First-principles data

* ordered In₀.₅Al₀.₅P (P4̄m2, No. 115), W at an interstitial site: r²SCAN with HSE06 band edges (remark: a lower state may be missing; such peaks were too low in GaN) photoluminescence peak energy for radiative recombination of a valence-band hole with the defect in charge state 0 1.07 eV